Q: What does r²SCAN give for Hf$_3$PTe$_3$ (space group I4$_1$32)?
A: The formation energy from the elements is -1.1 eV per atom.

Task: estimate the r²SCAN result for YNb$_2$Ge$_2$ (space group I4/mmm).
Answer: formation energy from the elements -0.7 eV per atom